{"formula": "LuScTa₂O₈", "sg": "P2", "case": "under uniaxial strain of +1.5% in the [001] direction", "xc": "DFT (PBE)", "hole eff. mass (directional harmonic avg.) [mₑ]": 2.362, "E_strain [meV/atom]": 1.630, "axial stress under uniaxial loading (tensile positive) [GPa]": 3.010}
{"formula": "Al₂InGa₃As₆", "sg": "P31m", "xc": "DFT (PBEsol)", "hole eff. mass (directional harmonic avg.) [mₑ]": 0.112}
{"formula": "Ag₂TaNbO₆", "sg": "R3", "case": "+3.6% biaxial strain in (0001), no Poisson relaxation", "xc": "DFT (PBE)", "remark": "doubtful", "hole eff. mass (directional harmonic avg.) [mₑ]": 2.322}
{"formula": "KScZr₂O₆", "sg": "I4̄2m", "xc": "PBE+U", "hole eff. mass (directional harmonic avg.) [mₑ]": 1.270}